DFT results

According to r²SCAN, a CoTa/a-ZrO2 stack (remark: a learned potential made the glass; this method failed a lab check: effective work function on HfO₂) has an EWF of 4.01 eV.
At the r²SCAN level, a TiSi3/a-Al2O3 stack (remark: a learned potential made the glass; this method failed a lab check: effective work function on HfO₂) shows an EWF of 4.16 eV.
At the r²SCAN level, a Re3Hf/a-Al2O3 stack (remark: a learned potential made the glass; this method failed a lab check: effective work function on HfO₂) shows an EWF of 3.95 eV.
At the r²SCAN level, HfSb on amorphous Al2O3 (remark: a learned potential made the glass; this method failed a lab check: effective work function on HfO₂) shows an EWF of 4.00 eV.